First-principles data

We ran HSE06 ΔSCF on r²SCAN+rVV10 geometries on a C atom (bonded to 3 H and N; one of 2 alike) of intact adsorbed SiH3(NMe2) on am-HfO₂ with a surface OH concentration of 6.7 per nm² (adsorption density 0.84 nm⁻²) (remark: its lab check passed, but had no case like this; one small patch, and a learned potential made the glass) and found that its core-level C 1s binding energy (from the vacuum level of the adsorbate-free surface, calibrated to one measured line) is 290.53 eV.